GGA-PBEsol run on Ag₃CuBr₈ (space group No. 166), at 4 GPa finished: reflectance at 589 nm = 28.70 %, real refractive index (589 nm) = 1.323, optical extinction coefficient at a wavelength of 589 nm = 1.423, real refractive index (193 nm) = 2.441, optical extinction coefficient at a wavelength of 193 nm = 1.126